Computed values

[SCAN+rVV10] HfSiCSn (P3m1, trigonal): formation energy = 0.55 eV/atom
[LDA] ScNb2Mn3 (P4/mmm, tetragonal) (remark: doubtful: the result may owe much to the strain of another method's geometry): density of states within about 0.2 eV of the Fermi level = 0.932 states/eV per atom, spin polarisation near the Fermi level = -48.31 %, largest spin moment on one atom = 0.971 μB